Calculated properties

Q: What does LDA give for SrCuSn (space group P4/nmm)?
A: The volume is 24.0 Å³/atom.

Task: estimate the rVV10 result for SiBiS3 (space group P-31m, #162).
Answer: volume 25.0 Å³/atom

Task: estimate the rSCAN result for B2PAs (space group Pmc21).
Answer: volume 12.6 Å³/atom

Q: What does PBEsol give for strontium aluminum niobate (space group Fm-3m, #225)?
A: The volume is 11.7 Å³/atom.